{"compound": "zinc-blende GaAs", "space_group": "F-43m", "system": "Ga on As's site next to Ga on As's site, charge -1, spin 1/2, about C1 symmetry, nucleus: As with 4 Ga at 2.45 to 2.49 Å, 4.14 Å from the atom with the most spin", "method": "HSE06", "remark": "sensitive to the k-mesh; the isotropic part lacks core polarization; in a test radical the isotropic part was over 25% off the all-electron value", "A_iso(⁷⁵As) [MHz]": 31.1, "⁷⁵As anisotropic hyperfine constant b (A∥ = a + 2b) [MHz]": 16.6}